First-principles data

r2SCAN meta-GGA gives alpha-titanium monoxide (C2/m, #12) an energy of formation of -2.75 eV per atom. When TiO (C2/m) is measured, the formation enthalpy is -542.66 kJ/mol (alpha). r2SCAN meta-GGA gives the (0001) surface of Zr5Al3N (P63/mcm) (slab: large) an adsorption energy of F by r2SCAN of -3.238 eV. RPBE gives the (100) facet of InMg3N (Pm-3m, #221) an adsorption energy of H by RPBE of -0.29 eV. r2SCAN meta-GGA gives In2AgI3 (Pnma, #62) a density of 5.21 g/cm³, an energy above competing phases of 41 meV/atom and a cohesive energy of 2.35 eV/atom. r2SCAN meta-GGA gives the (100) facet of Pd8Te (I4/mmm, #139) a work function of 4.80 eV. the study of adsorption in HSE06 (starting from r²SCAN's structures) predicts that the (001) facet of Hf2Ba3O7 (I4/mmm, #139) has an adsorption energy of F by HSE06 of 0.93 eV. DD-r²SCANH with spin-orbit coupling gives SnGaLiSe4 (I-4, #82) a calculated band gap of 2.90 eV. r2SCAN meta-GGA predicts that the (010) facet of Ga3Fe5Ge2 (Cmcm, #63) has a surface energy of 1.45 J/m².